1. bare wurtzite ZnO(101̄0), ordered monolayer of the carboxylic acid C12H25NO2 (R-COOH → RCOO* + H*, R = 11-aminoundecyl, H* on a surface anion), 3.98 molecules per nm², 2 per cell: BEEF-vdW on rev-vdW-DF2 geometries (remark: this kind of calculation missed its lab check; such changes were mostly too negative) change in work function on coating (the step in the vacuum level, with no band bending) -1.70 eV